First-principles data

Sc₃Mo₄ (I4/mmm, #139), (100) surface plane, film thickness 6.3 Å by BEEF-vdW (remark: doubtful: it includes the strain energy of another functional's geometry) => surface energy σ 2.2 J m⁻²